Simulation summary

DFT (r2SCAN) run on bare zinc-blende ZnS(110), recoil ejection of S from the surface, PKA: S with 4 S–Zn bonds to the surface, depth from topmost atom: 2.05 Å, direction: outward normal, cell: 1.22 nm², temperature: 0 K (remark: not checked against measurements) finished: unrelaxed removal energy of neutral S (all atoms fixed) = 7.34 eV
r2SCAN on r2SCAN+rVV10 geometries run on hydroxylated bixbyite In2O3(111), with 3.4 bridging OH per nm², C atom (in C2H6InO; bonded to 3 H and O) of the adsorbed product of the step O-InMe2* + H2O2 → O-InMe(OMe)* + H2O (earlier: InMe3 binds at O-H and loses Me as CH4), coverage 0.56 per nm² (remark: the product may have lower forms) finished: Bader charge on C in the ground state = 0.51 e, Bader charge on core-ionised C, counting the hole's positive charge = -0.57 e, adsorbate's uptake of Bader electrons in response to core ionisation (overstates the charge transfer) = 0.13
RPBE on rescaled r2SCAN geometries run on TaSi2 in P6222, free-standing 1.13 nm thick (10-11) film, 29-layer slab, Si-terminated on both sides, outermost Si–Si interlayer spacing 0.67 Å before relaxation, transport along [1-210] at 300 K (remark: not checked against measurements) finished: ballistic conductance per unit width for a Fermi level shift of -0.2 eV = 4.46 G₀/nm, ballistic conductance per unit width for a Fermi level shift of -0.1 eV = 3.86 G₀/nm, ballistic conductance per unit width for a Fermi level shift of +0.1 eV = 2.93 G₀/nm, ballistic conductance per unit width for a Fermi level shift of +0.2 eV = 2.30 G₀/nm
r2SCAN+rVV10 run on BCl3 on an otherwise clean Ni(100) surface, molecular adsorption, coverage 1.04 nm⁻² (remark: at best metastable, as a reacted form is lower in r2SCAN+rVV10) finished: slab deformation energy = 0.19 eV, distortion energy of the adsorbate, E_dist,ads = 1.78 eV, adsorbate-surface interaction energy E_int at the adsorbed geometry = -3.94 eV, E_ads,nl (nonlocal dispersion part of the adsorption energy) = -0.51 eV, ΔZPE of adsorption = -0.02 eV, highest adsorbate harmonic frequency = 610 cm⁻¹